Computed values

| Crystal | System | Functional | Remark | Result |
|---|---|---|---|---|
| bare silicon (100) surface with p(2×2) buckled dimers | reaction ZrCl4 → ZrCl3* + Cl* (dissociative adsorption), 1.18 nm² cell | rev-vdW-DF2//r2SCAN+rVV10 | r2SCAN+rVV10 missed its lab check on barriers; a higher saddle may lie on the way; the saddle covers only a later part of the step; the saddle covers only part of the step | activation energy of the backward reaction 0.06 eV |
| α-cristobalite SiO2(101) surface with 4.9 single silanols/nm² | etch step (*NH)Si(CH3)3 + HF(g) → *NH2 + SiF(CH3)3(g) (HF breaking the last Si-N back bond), 1.63 nm² cell | r2SCAN+rVV10 | this method missed its lab check on barriers; a higher saddle may lie on the way; the saddle covers only a later part of the step; the saddle covers only part of the step | energy barrier for the back reaction from the adsorbed product complex 0.93 eV |
| β-Si3N4(0001) with 6.0 F and 6.0 NH per nm² | etch step (*N)2(*NH)SiF + Cl(g) → (*N)2SiClF + *NH• (Cl• breaking the Si-N back bond (to *NH), from the Si side), 1.50 nm² cell | HSE06-D3(BJ)//r2SCAN+rVV10 | this method missed its lab check on barriers; a higher saddle may lie on the way; a lower path may exist; any barrier to the etchant's arrival is left out; other bonds change too; semilocal DFT tends to lower or remove radicals' barriers; the saddle covers only a later part of the step; the saddle covers only part of the step; the saddle may be that of another motion | reverse activation barrier, E_a,rev 0.50 eV |
| As_2O≡Ga• near Al2O3 on cation-terminated In0.5Ga0.5As(001) | 0.5 Å into the In0.5Ga0.5As from interface 1, the upper cation-terminated (001) face of In0.5Ga0.5As against Al2O3, total charge 0, reaction: among the atoms of Ga• + NH3, a step that breaks N-H and forms Ga-H and Al-O | HISS | one path at one site in one model; a more direct path may be much lower; an end point may not be fully relaxed; the path dips below its end; the products have a lower arrangement; not checked against measurements | reverse energy barrier 0.34 eV |
| Ru(0001), with a quarter layer of O in hcp hollows (2×2) | reaction TiCl4 → TiCl3* + Cl* (dissociative adsorption), 1.01 nm² cell | RPBE//r2SCAN+rVV10 | r2SCAN+rVV10 missed its lab check on barriers; the product has a lower form; the saddle may be that of another motion | barrier for the reverse reaction 0.04 eV |
| Ge dangling bond backed by two Si and one Ge near the interface of SiO2 on relaxed Si0.5Ge0.5(001) | 0.5 Å into the Si0.5Ge0.5 from interface 2, total charge 0, reaction: Ge-H + H2O → Ge-OH + H2 | RPBE | one path at one site in one model; the products have a lower arrangement; not checked against measurements | reverse energy barrier 0.98 eV; energy change of the reaction (products minus reactants) 1.12 eV |
| Ge dangling-bond defect (three Si nearest neighbors) near the interface of SiO2 with (001)-oriented relaxed Si0.75Ge0.25 | 0.5 Å into the Si0.75Ge0.25 from interface 2, total charge 0, reaction: Ge• + H2O → Ge-OH + H | HISS | one path at one site in one model; the released atom ends up bonded, not free; the products have a lower arrangement; not checked against measurements | reverse energy barrier 0.64 eV; energy change of the reaction (products minus reactants) 1.44 eV |
| clean GaAs(111)B-(2×2) surface | reaction SiH4(g) → SiH3* + H* (dissociative adsorption) at two atoms of one trimer (bare As and bare As), 1.66 nm² cell | RPBE//r2SCAN+rVV10 | r2SCAN+rVV10 missed its lab check on barriers; a lower path may exist; other bonds change too | barrier for the reverse reaction 0.34 eV |
| bare diamond(100), with symmetric dimers (2×1) | etch step NF3(g) → F (on 1 C) + NF2 (near the surface, with no covalent bond to it) (NF3 breaking its N-F bond), 1.01 nm² cell | RPBE//r2SCAN+rVV10 | not checked against measurements; a structure isn't fully relaxed; its electronic state is in doubt; r2SCAN+rVV10's magnetism here may be an artefact | reverse activation barrier 1.91 eV |
| GaN(0001), with three F for every four top Ga atoms | etch step *GaF2 + HF(g) → *GaF2-F + H (on 1 N) (HF splitting its H-F bond), 1.05 nm² cell | RPBE//r2SCAN+rVV10 | not checked against measurements; other bonds change too; the polar slab has an unscreened field; the product isn't quite the equation's | reverse activation barrier, E_a,rev 0.64 eV |
| nitrogen vacancy near the Al2SiO5/GaN(0001) interface | 6.2 Å into the GaN from interface 2, the N face, (000-1), of GaN against Al2SiO5, total charge +2, reaction: H in the N vacancy → the vacancy + H on a nearby anion | r²SCAN | one path at one site in one model; the products have a lower arrangement; not checked against measurements | reverse energy barrier 0.81 eV; energy change of the reaction (products minus reactants) 1.44 eV |
| O-precovered Pt(111) (θ_O = 0.25 ML, fcc hollow, 2×2) | reaction RuCp2 → C10H9Ru* + H* (dissociative adsorption), 1.07 nm² cell | RPBE//r2SCAN+rVV10 | r2SCAN+rVV10 missed its lab check on barriers; a higher saddle may lie on the way; its electronic state is in doubt; the saddle covers only a later part of the step; the saddle covers only part of the step | barrier for the reverse reaction -0.03 eV |
| a Ga dangling bond (backed by two As and one O) near the interface of Al2O3 on Ga-terminated GaAs(001) | 0.8 Å into the GaAs from interface 1, the upper cation-terminated (001) face of GaAs against Al2O3, total charge 0, reaction: among the atoms of Ga-H + H′2, a step that breaks Al-H and H-H and forms Ga-H and H-H | HSE | one path at one site in one model; a more direct path may be much lower; a doubtful saddle; no saddle lies above both ends; not checked against measurements | reverse energy barrier 0.95 eV |
| Re(0001) with 1.0×10¹⁴ cm⁻² Br adsorbed on the terrace | etch step *ReBr2 + *Br → ReBr3(g) (the Re is an adatom, and takes Br from the terrace), 1.05 nm² cell | RPBE//r2SCAN+rVV10 | not checked against measurements | energy barrier of the back reaction from the adsorbed products 0.30 eV |
| bare anatase TiO2 (001) slab | etch step *TiCl + HCl(g) → *TiCl-Cl + H (on 1 O) (HCl splitting its H-Cl bond; once the site has reacted with 1 HCl), 1.28 nm² cell | r2SCAN+rVV10 | not checked against measurements; a barrierless path may exist; a higher saddle may lie on the way; other bonds change too; the product isn't quite the equation's; the saddle covers only a later part of the step; the saddle covers only part of the step; the surface is metastable, as it has a lower form | reverse activation barrier, E_a,rev 0.75 eV |
| O-vacancy defect near the interface of an amorphous HfO2 film on amorphous SiO2 (model #2) | 1.2 Å into the amorphous SiO2 from interface 1, total charge 0, reaction: Si-Si + HF → Si-F + H-Si | r²SCAN | one path at one site in one model; an end point may not be fully relaxed; may include a change elsewhere in the stack; the products have a lower arrangement; not checked against measurements | reverse energy barrier 1.99 eV |
| Si dangling bond (backed by one Ge, one O and one Si) near the interface of HfO2/SiO2 on Si0.5Ge0.5(001) strained to Si | 0.7 Å into the Si0.5Ge0.5 from interface 1, the upper (001) face of Si0.5Ge0.5 against SiO2, total charge 0, reaction: Si• + NH3 → Si-NH2 + H | LC-ωPBE | one path at one site in one model; the released atom ends up bonded, not free; more than one step, with one saddle converged; not checked against measurements | reverse energy barrier 1.61 eV |
| Cl-covered monoclinic HfO2(-111), 9.2 Cl atoms/nm² | ligand transfer Cl* + HI → I* + HCl, which hands I to a top Hf atom (originally bonded to 4 O and 3 Cl), 1.31 nm² cell | r2SCAN+rVV10 | this method missed its lab check on barriers; a far lower form of the product probably exists; a lower path may exist; includes the strain of a crowded layer; the saddle may be that of another motion | energy barrier of the back reaction from the adsorbed products 0.32 eV |
| Ge(111) with one H on each top Ge atom | etch step (*Ge)3GeI + I2(g) → (*Ge)2GeI2 + *GeI (I2 breaking the Ge-Ge back bond), 1.25 nm² cell | rev-vdW-DF2//r2SCAN+rVV10 | r2SCAN+rVV10 missed its lab check on barriers; a ligand bridges two atoms, which the equation doesn't show; a lower path may exist; other bonds change too | reverse activation barrier, E_a,rev 0.26 eV |
| Si0.5Ge0.5(100)-(2×1), with one H on each dimer atom | etch step (*Si)GeF3 + HF(g) → *SiH + GeF4(g) (HF breaking the last Ge-Si back bond; once the site has reacted with 2 HF), at the Ge that starts bonded to F at 1.73, F at 1.75, F at 1.75 and Si at 2.39 Å, whose 2.39 Å bond breaks, 1.22 nm² cell | HSE06-D3(BJ)//r2SCAN+rVV10 with a CCSD(T) cluster correction | r2SCAN+rVV10 missed its lab check on barriers; may include the relief of strain in an etched pit; one random arrangement of the alloy | energy barrier for the back reaction from the adsorbed product complex 2.35 eV |
| bare Ta(110) surface | reaction RuCp2 → Ru(C5H5)* + C5H5* (dissociative adsorption), 1.23 nm² cell | rev-vdW-DF2//r2SCAN+rVV10 | r2SCAN+rVV10 missed its lab check on barriers; a higher saddle may lie on the way; the saddle covers only a later part of the step; the saddle covers only part of the step | barrier for the reverse reaction 1.54 eV |
| clean GaP(110) surface | etch step *PH2 + *PH → *P + PH3(g) (PH3 forming from PH2 and a neighbouring PH; once the site has reacted with 3 HF), 1.25 nm² cell | rev-vdW-DF2//r2SCAN+rVV10 | not checked against measurements; the initial surface may have a lower form; the product's form varies between like surfaces | energy barrier for the back reaction from the adsorbed product complex 0.31 eV |
| hydroxylated (0001) surface of α-Al2O3, with terminal and bridging OH at 5.1 and 5.1 nm⁻² respectively | etch step *Al + *OH + HCl(g) → *Al-Cl + H2O(g) (HCl turning OH into H2O), 1.37 nm² cell | r2SCAN+rVV10 | not checked against measurements; a barrierless path may exist; a higher saddle may lie on the way; the saddle covers only a later part of the step; the saddle covers only part of the step | energy barrier for the back reaction from the adsorbed product complex 0.45 eV |
| clean GaP(110) | reaction Zn (adatom) + Ga (top layer) → Zn (top layer) + Ga (adatom) (an adatom's exchange into the top layer), 1.25 nm² cell | HSE06-D3(BJ)//r2SCAN+rVV10 | not checked against measurements | barrier for the reverse reaction 1.45 eV |